Calculated properties

Q: What does DFT-r2SCAN give for Sr2Nb2O5 in Ibam, no. 72 (remark: the magnetic order is undecided)?
A: The magnetic moment is 0.04 μB/atom.

Task: estimate the r2SCAN+U result for NiFeHTeO6 in P1, no. 1.
Answer: magnetic moment 0.30 μB/atom

Q: What does DFT-r2SCAN give for MgNb2Si in P4bm, no. 100 (remark: the magnetic order is undecided)?
A: The magnetic moment is 0.03 μB/atom.

Task: estimate the r2SCAN+U result for Na3CoO4 in Pmn2_1, no. 31.
Answer: magnetic moment 0.50 μB/atom

Q: What does DFT-HSE06 give for MnFeF6 in P-3, no. 147?
A: The magnetic moment is 0.29 μB/atom.

Task: estimate the r2SCAN+U result for Cu5CoSc6O13 in P3m1 (remark: the magnetic order is undecided).
Answer: magnetic moment 0.00 μB/atom

Task: estimate the DFT-r2SCAN result for VCoP in Pnma.
Answer: magnetic moment 0.00 μB/atom

Task: estimate the r2SCAN+D4 result for As4Te6 in I-4.
Answer: magnetic moment 0.00 μB/atom

Q: What does DFT-r2SCAN give for sodium niobate in I4_1, no. 80?
A: The magnetic moment is 0.00 μB/atom.

Task: estimate the r2SCAN+rVV10 result for ZrP2O5F4 in P2_1/m, no. 11.
Answer: magnetic moment 0.00 μB/atom

Q: What does r2SCAN+rVV10 give for HfP2Se7 in Fmmm, no. 69?
A: The magnetic moment is 0.00 μB/atom.

Q: What does r2SCAN+U give for SrCoO2 in Fdd2?
A: The magnetic moment is 0.00 μB/atom.

Task: estimate the r2SCAN+rVV10 result for CrMnAsF in Pmmn, no. 59 (remark: the magnetic order is undecided).
Answer: magnetic moment 0.00 μB/atom

Task: estimate the DFT-r2SCAN result for W5AuBi in P2/m, no. 10.
Answer: magnetic moment 0.00 μB/atom

Q: What does DFT-r2SCAN give for BiNbO4 in Cmc21?
A: The magnetic moment is 0.00 μB/atom.

Task: estimate the r2SCAN+rVV10 result for K5Ti6Te12 in Pm (remark: the magnetic order is undecided).
Answer: magnetic moment 0.22 μB/atom

Task: estimate the DFT-r2SCAN result for CdMoN2 in P63/mmc.
Answer: magnetic moment 0.00 μB/atom

Task: estimate the DFT-r2SCAN result for LiCo4Mn5Al5P5N20 in I-4, no. 82.
Answer: magnetic moment 0.30 μB/atom

Task: estimate the r2SCAN+rVV10 result for Cu2Pd3Te4 in Fd-3m, no. 227.
Answer: magnetic moment 0.00 μB/atom

Task: estimate the DFT-r2SCAN result for RuNb2O5 in P2_1/m, no. 11.
Answer: magnetic moment 0.00 μB/atom

Q: What does DFT-r2SCAN give for L12 Fe3Au?
A: The magnetic moment is 2.19 μB/atom.

Task: estimate the DFT-r2SCAN result for RuAl2Si in P4_2/mnm, no. 136.
Answer: magnetic moment 0.00 μB/atom

Task: estimate the DFT-r2SCAN result for LuNbO3 in R-3, no. 148 (remark: the magnetic order is undecided).
Answer: magnetic moment 0.07 μB/atom

Task: estimate the r2SCAN+rVV10 result for Bi2SO5 in Cc, no. 9.
Answer: magnetic moment 0.00 μB/atom